| crystal | space group | case | theory | remark | result |
|---|---|---|---|---|---|
| Pb2CdTe3(001) surface | Immm, orthorhombic | 13.2 Å film | SCAN+rVV10 | doubtful: it includes the strain energy of another functional's geometry | surface energy per unit area 0.41 J/m2 |
| Mg3BN3 | P63/mmc | Se substituting for N (5-fold site), 1 in 24 | DFT (LDA) | doubtful: it includes the strain energy of another functional's geometry | substitutional energy 2.09 eV |
| Ca2GaBi4 | I4/mmm, tetragonal | - | HISS | doubtful | density of states within about 0.4 eV of the Fermi energy 0.346 states/eV per atom |
| Ba2AgSbO6 | I4/m, tetragonal | - | PBEsol+D3(BJ) | - | formation enthalpy -1.95 eV per atom |